HSE06 predicts that Cr on Zn's site in ZnBe3Te4 in P-43m has a (+1/0) donor level above the valence band of 0.01 eV, a (+1/0) donor level below the conduction band of 2.71 eV, a (0/-1) acceptor level above the valence band of 1.39 eV and a (0/-1) acceptor level below the conduction band of 1.33 eV.